compound  system  theory  remark  O K-edge XANES onset energy at σ = 0.25 Mb [eV]  E_centroid (O K-edge XAS, 528–548 eV) [eV]  O K-edge XANES peak energy (peak 1 of 3) [eV]  O K-edge XAS peak position (peak 2 of 3) [eV]  O K-edge absorption peak energy (3rd of 3 peaks) [eV]
amorphous InGaZnO4 quenched at 270 K/ps  O atom (neighbours Ga at 1.87 Å (which has 3 O), Zn at 2.04 Å (4 O), In at 2.18 Å (5 O), In at 2.29 Å (6 O); 3.25 Å from the defect) at an O vacancy (charge 0; the missing O was bonded to 1 In and 2 Ga; nearest metals Ga at 1.7 Å, In at 2.0 Å, Ga at 2.1 Å, Ga at 3.0 Å and Zn at 3.3 Å), spectral broadening 1 eV, measured ZnO peak used as the energy calibration standard  r2SCAN with half a core hole  such values missed their lab check; a learned potential made the glass  531.18  538.94  533.6  537.3  539.1